Calculated properties

MnFeO3(OH) (No. 7); r2SCAN+U; magnetic moment: 0.00 μB/atom
V5Ge3C (No. 193); DFT-r2SCAN; magnetic moment: 0.00 μB/atom
RbTaWO6 (No. 46), temperature: 1200; PET-MAD; average linear CTE (300–1200 K, MD with a universal MLIP): 4.5 10⁻⁶/K
K3YCr2O6 (No. 12); r2SCAN+U (remark: the magnetic order is undecided); magnetic moment: 0.50 μB/atom
Tl3Hg2F7 (No. 139); DFT-r2SCAN; formation energy per atom: -1.73 eV atom⁻¹
lithium fluorosulfonate (LiSO3F) (No. 12); DD-RSH-CAM; theoretical E_g: 11.80 eV
Mg5Ag (No. 155); DFT-r2SCAN; crystal density: 3.07 g cm⁻³; E_hull (compound itself excluded from the hull): 37 meV atom⁻¹; cohesive energy E_c: 1.96 eV atom⁻¹; density of states at the Fermi level: 0.26 per eV per atom
Mg7Si2Sb2 (No. 35); r2SCAN+rVV10; formation energy per atom: -0.29 eV atom⁻¹
Li2CuVO4 (No. 31); DD-r2SCANH with spin-orbit coupling; theoretical E_g: 3.10 eV
NbMoN2 (No. 194); DFT-r2SCAN; average volume per atom: 10.4 Å³/atom
LiY4RhSi4 (No. 11); DFT-r2SCAN; average volume per atom: 20.0 Å³/atom
TbPd2CuIn2 (No. 164); DFT-PBE; formation energy per atom: -0.51 eV atom⁻¹
Y2Mn3N4 (P-1); DFT-r2SCAN; theoretical E_g: 0.43 eV
Cs2RbI3 (No. 63); HSEsol; average volume per atom: 48.5 Å³/atom
Mg2Ni3P4 (No. 189); a learned potential, on a structure that the potential relaxed and DFT didn't; volume after relaxation with a machine-learning interatomic potential instead of DFT: 15.72 Å³/atom; MLIP formation energy (MLIP-relaxed structure, no DFT relaxation): -0.261 eV atom⁻¹; energy relative to competing phases from a machine-learning potential, on a geometry optimized with the potential but not with DFT: 354 meV atom⁻¹
Cu3MnS4 (No. 215); DFT-r2SCAN; magnetic moment: 0.00 μB/atom
CsNiO2 (I-42d); PBE+U; formation energy per atom: -1.02 eV atom⁻¹
Ba2AgUO6 (I4/m); DFT-r2SCAN; theoretical minimum direct band gap: 0.71 eV
NaAu2P (No. 129); HSEsol; magnetic moment: 0.00 μB/atom
CaPt4Pb2 (No. 140); DFT-r2SCAN; magnetic moment: 0.00 μB/atom
ordered LiI0.5Cl0.5 (No. 115); DFT-r2SCAN; formation energy per atom: -1.70 eV atom⁻¹
KRu2O5(OH) (Cc); DFT-r2SCAN; formation energy per atom: -1.23 eV atom⁻¹
Si3I3Cl5 (P1); r2SCAN+D4; magnetic moment: 0.00 μB/atom
LiFeN (No. 62); r2SCAN+rVV10; magnetic moment: 0.00 μB/atom